| formula | symmetry | method | result |
|---|---|---|---|
| tetragonal TiTaTe | P4/nmm | vdW-DF-cx | calculated band gap E_g 0.0 eV |
| monoclinic TiIrZn2 | P21/m | PET-MAD-S 1.6 (machine-learned potential) | average volume per atom 14 A^3/atom |